First-principles data

* Ca2FeOsO6 in P21, gap: own, wavelength: 589, thickness: 50: r2SCAN+U with independent particles and r2SCAN+U's gap, at long wavelengths long-wave refractive index by independent particles 2.68, long-wave birefringence by independent particles 0.057